low-density amorphous InGaZnO4 (5.53 g/cm³), O atom (bonded to 1 In, 1 Ga and 2 Zn; to 1 In and 2 Ga without the defect; 2.90 Å from the defect) at interstitial H (charge -1; as a hydroxyl; nearest metals Zn at 2.4 Å, Ga at 2.5 Å, In at 2.5 Å, In at 2.8 Å and Ga at 3.2 Å) by LAK on r²SCAN geometries (remark: such values missed their lab check; a learned potential made the glass; metals trap two of the electrons, and in HSE06 such forms are almost never as stable as charge +1; includes a lasting rearrangement of the glass; the sign means little, as η is near 1) → C_Q (e²qQ/h) of ¹⁷O 1.94 MHz
non-crystalline In–Ga–Zn oxide with [In]:[Ga]:[Zn] = 2:1:1, O atom (of a hydroxyl; neighbours Zn at 1.98 Å (which has 5 O), In at 2.06 Å (5 O); H at 0.985 Å; 0.98 Å from the defect) at interstitial H (charge +1; as a hydroxyl; nearest metals Zn at 2.5 Å, In at 2.5 Å, In at 2.6 Å, Ga at 2.7 Å and In at 3.1 Å) by HSE06 on r²SCAN geometries (remark: such values missed their lab check; a learned potential made the glass; the sign means little, as η is near 1) → C_Q (e²qQ/h) of ¹⁷O 5.62 MHz, ηQ 0.80
non-crystalline In–Ga–Zn oxide with [In]:[Ga]:[Zn] = 1:3:6, O atom (bonded to 1 In and 2 Ga; to 1 In, 2 Ga and 1 Zn without the defect; 2.93 Å from the defect) at an O vacancy holding one H (charge -1; as H on metal; the missing O was bonded to 1 Ga and 3 Zn; nearest metals Zn at 1.4 Å, Zn at 1.4 Å, Zn at 1.6 Å, Zn at 3.4 Å and Zn at 3.4 Å) by HSE06 on r²SCAN geometries (remark: such values missed their lab check; a learned potential made the glass; metals trap two of the electrons, and in HSE06 such forms are almost never as stable as charge +1) → C_Q (e²qQ/h) of ¹⁷O 4.01 MHz
non-crystalline In–Ga–Zn oxide with [In]:[Ga]:[Zn] = 4:2:3, O atom (of a hydroxyl; neighbours Zn at 2.00 Å (which has 4 O), In at 2.13 Å (6 O), In at 2.22 Å (6 O); H at 1.026 Å; 1.03 Å from the defect) at interstitial H (charge +1; as a hydroxyl; nearest metals Zn at 2.2 Å, Zn at 2.6 Å, In at 2.6 Å, In at 2.7 Å and In at 2.8 Å) by LAK on r²SCAN geometries (remark: such values missed their lab check; a learned potential made the glass) → C_Q (e²qQ/h) of ¹⁷O -3.60 MHz, ηQ 0.35